First-principles data

Compound; Symmetry; System; Theory; Remark; Formation energy E_f [eV]
Hf3CuZn8; Cm, no. 8; neutral vacancy on the Zn sublattice (site 2 of 4), 36-atom supercell, referenced to the pure elements; r2SCAN; -; 1.8
Ti4N; Cmmm, no. 65; neutral interstitial N, 30-atom supercell, Ti-rich conditions; PBEsol; -; -0.4
RhCo6Ni2Al3; Fmmm, no. 69; neutral Al-on-Co antisite defect (next to 4 Al, 4 Co and 4 Ni), 36-atom supercell, referenced to the pure elements; MACE-MPA-0 (machine-learned potential); -; -0.7
Zr2V3Pt; P63/mmc, no. 194; neutral Pt-on-Zr antisite defect, 36-atom supercell, referenced to the pure elements; MACE-MPA-0 (machine-learned potential); -; -0.7
CaY2ZrP4; P2/m, no. 10; neutral Zr-on-Ca antisite defect, 32-atom supercell, referenced to the pure elements; r2SCAN; -; -1.0
RbK2H2F; I4/mmm; neutral F vacancy, 30-atom cell, from the pure elements; SevenNet-l3i5 (machine-learned potential); -; 5.2
Cd7ZnS2Se6; Pm; neutral Se vacancy (site 5 of 6), 32-atom cell, from the pure elements; PBEsol+D3(BJ); doubtful: it includes the strain energy of another functional's geometry; 3.2
ScAlNb2O8; Cm, no. 8; neutral vacancy on the Nb sublattice (5-fold site), 36-atom supercell, referenced to the pure elements; PBEsol; doubtful: the cell isn't fully relaxed; 17.3
TiNi5Cu2; I4/mmm, no. 139; neutral vacancy on the Ni sublattice (next to 8 Ni and 4 Ti), 32-atom supercell, referenced to the pure elements; PBEsol; -; 2.0
Ti6CoSb2; P-62m; neutral Sb vacancy, 27-atom cell, from the pure elements; HSE06; doubtful: it includes the strain energy of another functional's geometry; 4.3
Mg5Y; R32, no. 155; neutral vacancy on the Y sublattice, 24-atom supercell, Mg-rich conditions; r2SCAN-L; -; 0.9
GeSb4S7; P-3m1, no. 164; neutral vacancy on the S sublattice (site 3 of 4), 36-atom supercell, referenced to the pure elements; r2SCAN+rVV10; doubtful: it includes the strain energy of another functional's geometry; 1.4
Cd3STe2; P3m1, no. 156; neutral vacancy on the S sublattice (site 1 of 2), 48-atom supercell, referenced to the pure elements; HSE06; doubtful: it includes the strain energy of another functional's geometry; 2.8
Ti4TaNb3C8; C2/m; neutral Ti vacancy (site 1 of 2), 48-atom cell, from the pure elements; r2SCAN-L; doubtful: it includes the strain energy of another functional's geometry; 6.1
Ba3Ru2O7; I4/mmm, no. 139; neutral vacancy on the Ru sublattice, 24-atom supercell, referenced to the pure elements; r2SCAN; -; 3.4
Pd4CuAl3; P4/mmm, no. 123; neutral Pd-on-Al antisite defect (14-fold site), 32-atom supercell, referenced to the pure elements; r2SCAN; -; 1.3